Computed values

* ordered AlP0.25As0.75 [R3m], +1% biaxial strain in the (0001) plane: DFT-r2SCAN lattice strain perpendicular to the (0001) planes -0.481 %
* GaAl2BP4 [R3m], +1.2% biaxial strain in the (0001) plane: DFT-r2SCAN lattice strain perpendicular to the (0001) planes -0.515 %
* ordered Mg0.2Hg0.8S0.8Se0.2 [R3m], -0.8% biaxial strain in the (0001) plane: DFT-r2SCAN lattice strain perpendicular to the (0001) planes 0.760 %
* ordered AlP0.8Sb0.2 [R3m], -0.5% biaxial strain in the (0001) plane: DFT-r2SCAN lattice strain perpendicular to the (0001) planes 0.251 %
* CSi3 [P-6m2], +2.25% biaxial strain in the (0001) plane: DFT-r2SCAN lattice strain perpendicular to the (0001) planes -0.628 %
* HfZr2S2Se4 [P3m1], -1.5% biaxial strain in the (0001) plane: r²SCAN+D3(BJ) lattice strain perpendicular to the (0001) planes 0.650 %
* ordered GeS0.25Se0.25Te0.5 [R3m], -1% biaxial strain in the (0001) plane: DFT-r2SCAN lattice strain perpendicular to the (0001) planes 1.595 %
* InGa2TeSe2 [P3m1], +3.6% biaxial strain in the (0001) plane: r²SCAN+D3(BJ) lattice strain perpendicular to the (0001) planes -2.681 %
* NaInSe2 [P-3m1], -2% biaxial strain in the (0001) plane: DFT-r2SCAN lattice strain perpendicular to the (0001) planes 0.991 %
* ordered Cd0.5Hg0.5Se0.5Te0.5 [R3m], +1% biaxial strain in the (0001) plane: DFT-r2SCAN lattice strain perpendicular to the (0001) planes -0.847 %
* delafossite AgAlO2 [R-3m], -1.6% biaxial strain in the (0001) plane: DFT-r2SCAN lattice strain perpendicular to the (0001) planes 0.422 %
* Si3Ge7 [R3m], +2% biaxial strain in the (0001) plane: DFT-r2SCAN lattice strain perpendicular to the (0001) planes -0.658 %
* AgF [P63/mmc], +1.2% biaxial strain in the (0001) plane: DFT-r2SCAN lattice strain perpendicular to the (0001) planes -1.288 %
* TaNbCo3Cu [R3m], +3% biaxial strain in the (0001) plane: DFT-r2SCAN lattice strain perpendicular to the (0001) planes -2.129 %
* Mg2EuAs2 [P-3m1], -1% biaxial strain in the (0001) plane: DFT-PBEsol lattice strain perpendicular to the (0001) planes 0.665 %
* TiMo3S2Se6 [P3m1], -3% biaxial strain in the (0001) plane: r²SCAN+D3(BJ) lattice strain perpendicular to the (0001) planes 1.278 %